Calculated properties

AsN3Th3 (space group R3m, rhombohedral)
functional: r²SCAN+rVV10
cell volume per atom: 19 Å3/atom

Tl16Hg7NbTe16 (space group P1)
functional: r²SCAN+rVV10
modulus of rigidity: 7 GPa
elastic modulus: 19 GPa

Ag2Ca3Cu(102) slab (space group Pnma, orthorhombic)
functional: r²SCAN+rVV10
surface energy σ: 0.8 J m⁻²

S32Ti15W (space group R-3m, rhombohedral)
functional: r²SCANh
formation energy per atom: -1.5 eV/atom

AuSi3Sr (space group I4mm, tetragonal)
functional: r2SCAN
compression modulus: 90 GPa

AgInPo4Zn2(001) slab (space group I-42m, tetragonal)
functional: r²SCAN+rVV10
surface energy σ: 0.4 J m⁻²

HfNZr2 (space group Cmc21, orthorhombic), Cl(i) defect
functional: r2SCAN
binding energy E_b of one inserted Cl atom: 1.47 eV
partial atomic volume of a single added Cl atom: 13.5 Å3
change in the cell's net magnetic moment due to a single chlorine interstitial: 0.00 μB

MgAl2O4 spinel (space group Fd-3m)
functional: the study of doping limits (r²SCAN, against HSE06's band edges)
VBM-referenced Fermi energy at the hole-doping limit: 2.44 eV
n-type doping limit (E_CBM − E_F): 1.14 eV

P16PdSb16Sn16Zn15 (space group P1, triclinic)
functional: r²SCAN+rVV10
maximum on-site magnetic moment: 0.26 μB
J_s: 0.00 T
E(lowest non-FM order) − E(FM): -25 meV per magnetic atom

Fe15LiTi16 (space group Fm-3m, cubic)
functional: r2SCAN
modulus of rigidity: 110 GPa
elastic modulus: 277 GPa

1T-chromium ditelluride (space group P-3m1, trigonal), transition: Curie
functional: r²SCAN+rVV10 fit to orders, Monte Carlo
T_C (energy-mapping method): 427 K
measured: Curie temperature 310 K (1T, bulk, approximate value)

BeN4Si2Zn (space group Pc, monoclinic)
functional: evGW0
calculated bandgap energy: 6.8 eV

TaPd12In3 (space group P4/mmm), (001) surface, slab: large
functional: learned potential, on a structure that it relaxed and DFT didn't
hydrogen adsorption energy predicted by a machine-learning interatomic potential on a structure optimised by the potential rather than by DFT: -0.39 eV
oxygen adsorption energy predicted by a machine-learning interatomic potential on a structure optimised by the potential rather than by DFT: 1.39 eV
adsorption energy of H relative to that of O from a machine-learned potential, on a structure relaxed with that potential rather than DFT: -1.78 eV

Sr3AlGe2 (space group C2/m), (401) surface
functional: r2SCAN
surface energy σ: 0.6 J m⁻²

CaBi2Ta2O9 (space group Cmc21), ion: O, by: vacancy, directions: 1
functional: r²SCAN (on a learned potential's structures, which DFT didn't relax again where its forces were small, with any size correction from that potential's own relaxations)
O vacancy migration barrier along the lowest-energy path: 0.59 eV

CaP2Tl2(0001) slab (space group P63/mmc, hexagonal)
functional: r2SCAN
surface energy σ: 0.5 J m⁻²

GeSi3Te4 (space group Pm-3m)
functional: r²SCAN+rVV10
compression modulus: 54 GPa

AlBaH6Na (space group P21/c, monoclinic)
functional: r2SCAN
formation energy per atom: -0.4 eV/atom

B31 nickel monosilicide(011) slab, without spin polarization
functional: r2SCAN
electron work function: 4.8 eV
measured: NiSi (Pnma): work function 4.84 eV

AsO4TlZn (space group P21, monoclinic)
functional: HSE06
total magnetic moment per atom: 0.0 μB per atom

Bi2ZnO5 (space group Pbca)
functional: r2SCAN
formation energy per atom: -1.2 eV/atom

ScHf5N5 (space group C2/m)
functional: r²SCAN+rVV10
cell volume per atom: 12 Å3/atom

Be2N2Sr (space group I4/mcm, tetragonal)
functional: an optimally tuned hybrid with spin-orbit coupling
calculated bandgap energy: 3.6 eV

Ba3InN(211) slab (space group P4/mbm, tetragonal)
functional: r2SCAN
surface energy σ: 0.3 J m⁻²

CdHgSSe (space group R3m, rhombohedral), Cd(i) defect
functional: the study of a defect (r²SCAN, against HSE06's band edges)
defect formation energy at mid-gap under the most favorable growth conditions: 0.54 eV
formation energy of the interstitial with the Fermi level at midgap, referenced to the pure element: -0.46 eV

Al3IrZr2(11-20) slab (space group P63/mmc, hexagonal)
functional: r2SCAN
electron work function: 4.0 eV

Mg3Pd3Zn2 (space group Immm), (114) surface
functional: r2SCAN
electron work function: 4.2 eV

AgNSc3 (space group Pm-3m, cubic), neutral V(N) defect
functional: r2SCAN
change in net magnetic moment per vacancy: -7.09 μB

KP3O8 (space group P-3)
functional: QSGW with the vertex
E_g (QSGW with vertex corrections): 9.82 eV
vertex-corrected QSGW direct band gap: 9.97 eV

A15 Nb3Ga (space group Pm-3n)
functional: r2SCAN
modulus of rigidity: 42 GPa
elastic modulus: 116 GPa

Dy2PdGe (space group P21/m), (100) surface
functional: r2SCAN
surface energy σ: 1.0 J m⁻²

Ba4(CN2)N2 (space group Pnma), interstitial He
functional: r2SCAN
binding energy E_b of one inserted He atom: -0.35 eV
partial atomic volume of a single added He atom: 4.9 Å3
change in the cell's net magnetic moment due to a single helium interstitial: 0.00 μB